Within rev-vdW-DF2//r2SCAN+rVV10, the reaction O-H* + Hf(NMe2)4 → O-Hf(NMe2)3* + HNMe2 (Hf(NMe2)4 = tetrakis(dimethylamido)hafnium) at a full inhibitor layer of (3-aminopropyl)triethoxysilane (bound by APTES + H* → SiC7H18NO2* + C2H6O; 1.4 per nm²), less one molecule per cell, on amorphous SiO2 with 4.1 OH/nm² (A = 1.45 nm² per cell) (remark: not checked against measurements; from a constrained structure, not a true saddle; one patch of a glass that a learned potential made; the slab has a lower form) is found to have a transition-state energy relative to the separated reactants of -0.97 eV.
Within rev-vdW-DF2//r2SCAN+rVV10, the reaction [C4H10O3P]H* + Hf(NEtMe)4 → [C4H10O3P]Hf(NEtMe)3* + HNEtMe (Hf(NEtMe)4 = tetrakis(ethylmethylamido)hafnium) at a full inhibitor layer of butylphosphonic acid (bound by BuPO3H2 → PC4H10O3* + ½ H2; 5.7 per nm²) on bare Ru(0001) (1.57 nm² cell) (remark: not checked against measurements; a lower path may exist; from a constrained structure, not a true saddle; the reference layer relaxed to a lower form) is found to have a transition-state energy relative to the separated reactants of 6.70 eV and a reaction barrier from the adsorbed state of 7.29 eV.
Within r2SCAN+rVV10, the reaction Mo(CO)6 → Mo(CO)5* + CO* at a full inhibitor layer of butylphosphonic acid (bound by BuPO3H2 → PC4H10O3* + ½ H2; 5.9 per nm²), less one molecule per cell, on pristine Mo(110) (A = 1.54 nm² per cell) (remark: not checked against measurements; from a constrained structure, not a true saddle; the reference layer relaxed to a lower form) is found to have a transition-state energy relative to the separated reactants of 6.61 eV, a reaction barrier from the adsorbed state of 7.05 eV and a shift of the transition-state energy by the inhibitor, inhibited less uninhibited surface, each at its best site of 11.92 eV.
The reaction Zr(NMe2)4 → C8H23N4Zr* + H* (by C-H scission; Zr(NMe2)4 = tetrakis(dimethylamido)zirconium) at a full inhibitor layer of (dimethylamino)trimethylsilane (bound by SiMe3(NMe2) → SiC5H14N* + ½ H2; 2.0 per nm²) on pristine W(110) (A = 1.48 nm² per cell) was studied in optB88-vdW//r2SCAN+rVV10 (remark: not checked against measurements; an unconfirmed saddle; the inhibitors move aside, over an unknown barrier), where its transition-state energy relative to the separated reactants equals 0.08 eV, its reaction barrier from the adsorbed state equals 0.98 eV and its shift of the transition-state energy by the inhibitor, inhibited less uninhibited surface, each at its best site equals 3.17 eV.
The reaction O-H* + HfCl4 → O-HfCl3* + HCl at a full inhibitor layer of acetylacetone (enol) (bound by Hacac + OH* → C5H7O2* + H2O; 3.1 per nm²) on amorphous Ta2O5 with 4.7 OH/nm² (A = 1.27 nm² per cell) was studied in HSE06-D3(BJ)//r2SCAN+rVV10 (remark: not checked against measurements; one patch of a glass that a learned potential made; the slab has a lower form), where its transition-state energy relative to the separated reactants equals -1.14 eV, its reaction barrier from the adsorbed state equals 0.73 eV, its shift of the transition-state energy by the inhibitor, inhibited less uninhibited surface, each at its best site equals 0.42 eV, its ΔE, separated reactants → adsorbed products equals -1.91 eV and its reaction energy from the separated reactants to the separated products equals -1.52 eV.
The reaction HfCl4 → HfCl3* + Cl* at a full inhibitor layer of butylphosphonic acid (bound by BuPO3H2 → PC4H10O3* + ½ H2; 5.4 per nm²), less one molecule per cell, on pristine Cu(111) (A = 1.48 nm² per cell) was studied in r2SCAN+rVV10 (remark: not checked against measurements; from a constrained structure, not a true saddle; the inhibitors move aside, over an unknown barrier; the reference layer relaxed to a lower form; the top may be a constrained point on the way into the layer), where its transition-state energy relative to the separated reactants equals 0.30 eV and its shift of the transition-state energy by the inhibitor, inhibited less uninhibited surface, each at its best site equals 1.41 eV.
Within r2SCAN+rVV10, the reaction [C11H19O2]* + MoO2Cl2 → Cl* + [C11H19O2]MoO2Cl* at a full inhibitor layer of 2,2,6,6-tetramethyl-3,5-heptanedione (enol) (bound by Hthd + OH* → C11H19O2* + H2O; 1.8 per nm²), less one molecule per cell, on amorphous Al2O3 with 7.2 OH/nm² (A = 1.11 nm² per cell) (remark: not checked against measurements; one patch of a glass that a learned potential made; the slab has a lower form) is found to have a transition-state energy relative to the separated reactants of -0.20 eV and a reaction barrier from the adsorbed state of 1.45 eV.
The reaction [C4H9O3P]H* + Mo(NtBu)2(NMe2)2 → [C4H9O3P]Mo(NtBu)2(NMe2)* + HNMe2 (Mo(NtBu)2(NMe2)2 = bis(tert-butylimido)bis(dimethylamido)molybdenum) at a full inhibitor layer of butylphosphonic acid (bound by BuPO3H2 → PC4H10O3* + ½ H2; 5.6 per nm²) on bare TiN(100) slab (A = 1.78 nm² per cell) was studied in optB88-vdW//r2SCAN+rVV10 (remark: not checked against measurements; from a constrained structure, not a true saddle), where its transition-state energy relative to the separated reactants equals 8.63 eV.